HSE06-D3(BJ)//r²SCAN+rVV10 run on a-Si3N4 with an areal density of 4.3 per nm² for NH2 and 4.3 per nm² for NH, diethyl sulfide adsorbed, cell footprint 1.16 nm² (remark: not checked against measurements; one patch of a glass that a learned potential made; the slab has a lower form) finished: ΔE_ads for the molecularly adsorbed state (negative = stable) = -0.75 eV
rev-vdW-DF2//r²SCAN+rVV10 run on amorphous SiO2 with 4.1×10¹⁴ OH/cm², MoO2Cl2 adsorbed on a full inhibitor layer of pivalic acid (bound by tBuCOOH + OH* → C5H9O2* + H2O; 2.8 per nm²), cell footprint 1.45 nm² (remark: not checked against measurements; one patch of a glass that a learned potential made; the slab has a lower form) finished: ΔE_ads for the molecularly adsorbed state (negative = stable) = -0.49 eV
r²SCAN+rVV10 run on clean (110) surface of tungsten, (cyclopentadienyl)tris(dimethylamido)hafnium adsorbed on a full inhibitor layer of butyl(dimethylamino)dimethylsilane (bound by SiMe2(nBu)(NMe2) → SiC8H20N* + ½ H2; 2.0 per nm²), cell footprint 1.48 nm² (remark: not checked against measurements) finished: ΔE_ads for the molecularly adsorbed state (negative = stable) = -0.99 eV
optB88-vdW//r²SCAN+rVV10 run on clean (0001) surface of ruthenium, tricarbonyl(trimethylenemethane)ruthenium adsorbed on a full inhibitor layer of butanethiol (bound by BuSH → C4H9S* + ½ H2; 5.7 per nm²), less one molecule per cell,, cell footprint 1.57 nm² (remark: not checked against measurements; the adsorbed precursor has a lower state, perhaps behind a barrier) finished: ΔE_ads for the molecularly adsorbed state (negative = stable) = -0.69 eV
HSE06-D3(BJ)//r²SCAN+rVV10 run on amorphous Al2O3 with 7.2×10¹⁴ OH/cm², MoO2Cl2 adsorbed on a full inhibitor layer of (dimethylamino)trimethylsilane (bound by SiMe3(NMe2) + H* → SiC3H9* + C2H7N; 2.7 per nm²), less one molecule per cell,, cell footprint 1.11 nm² (remark: not checked against measurements; one patch of a glass that a learned potential made; the slab has a lower form) finished: ΔE_ads for the molecularly adsorbed state (negative = stable) = -1.59 eV
RPBE//r²SCAN+rVV10 run on TiN(111), with a full layer of NH in the places of the next N, tetrakis(dimethylamido)hafnium adsorbed, 0.93 nm² cell (remark: not checked against measurements) finished: ΔE_ads for the molecularly adsorbed state (negative = stable) = 0.82 eV
optB88-vdW//r²SCAN+rVV10 run on amorphous HfO2 with 6.7 OH per nm², (cyclopentadienyl)tris(dimethylamido)hafnium adsorbed on a full inhibitor layer of acetic acid (bound by AcOH + OH* → C2H3O2* + H2O; 6.7 per nm²), 1.19 nm² cell (remark: not checked against measurements; one patch of a glass that a learned potential made) finished: ΔE_ads for the molecularly adsorbed state (negative = stable) = -1.17 eV
r²SCAN+rVV10 run on hydroxylated monoclinic ZrO2(-111), with 4.5 bridging OH per nm², bis(ethylcyclopentadienyl)ruthenium adsorbed on a full inhibitor layer of aniline (bound by aniline + OH* → C6H6N* + H2O; 2.3 per nm²), 1.33 nm² cell (remark: not checked against measurements) finished: ΔE_ads for the molecularly adsorbed state (negative = stable) = -1.02 eV